PBEsol gives a neutral Sr interstitial in SrPt2Zn3 (space group P6/mmm) (36-atom cell, from the pure elements) (remark: doubtful) a formation energy of 2.48 eV.

LDA predicts that Au incorporated on the Al sublattice in 211 MAX phase AlCNb₂ (1 out of 8) has a density of states within about 0.4 eV of the Fermi level of 0.420 states/eV per atom.

HSE12s predicts that I substituting for Te in Sc6OsTe2 (space group P-62m) (1 in 6) has a density of states within about 0.4 eV of the Fermi level of 0.695 states/eV per atom.

PBEsol gives the (110) surface of L21 Au₂ErIn (film 4.9 angstroms in thickness) a magnetic moment of 0.61 μB per atom.

r2SCAN gives Cd incorporated on the Zn sublattice in intermetallic Sc₄AgZn (space group P4/mmm, tetragonal) (1 out of 4) a lattice constant a of 3.306 Å, a lattice constant c of 11.91 Å, a mean distance from the doped site to its 8 nearest neighbours of 2.968 Å and a change in volume per atom of 1.382 %.

PBEsol gives P incorporated on the O sublattice (2-fold site) in indium digermanate (space group Fd-3m, cubic) (1 out of 28) (remark: doubtful) a net spin moment of the cell of 0.111 μB and a largest spin moment on one atom of 0.034 μB.

r2SCAN gives the (001) surface of intermetallic Au₈Cu (space group I4/mmm, tetragonal) (film 7.9 angstroms in thickness) a surface energy of 1.13 J/m².

LDA predicts that a neutral Te vacancy (site 4 of 7) in Ge2Sb4STe7 (space group Cm) (42-atom cell, from the pure elements) (remark: doubtful: it includes the strain energy of another functional's geometry) has a formation energy of 1.88 eV.

LDA predicts that intermetallic Co₃PtAl₄ (space group Im-3m, cubic) (remark: doubtful: it includes the strain energy of another functional's geometry) has an energy of mixing from CoAl and PtAl in the Pm-3m structure of 51.02 meV/atom.

r2SCAN gives Ag incorporated on the Au sublattice in intermetallic Au₂Bi₃ (space group P6₃/mmc, hexagonal) (1 out of 12) a lattice constant a of 4.831 Å, a lattice constant c of 13.59 Å, a mean distance from the doped site to its 8 nearest neighbours of 3.021 Å and a change in volume per atom of 0.070 %.

r2SCAN+D3(BJ) gives a sheet of NbWSnS6 (space group Cm) (1 layer) a mean distance to the nearest neighbour of 2.460 Å, a height between the outermost atoms of 3.190 Å, a lattice constant a of 3.357 Å and a lattice constant b of 17.68 Å.

r2SCAN+SOC gives a 2D sheet of F₂I₂O₆Sn (space group P2₁, monoclinic) (2 monolayers) (remark: doubtful) an ionization energy of 7.33 eV.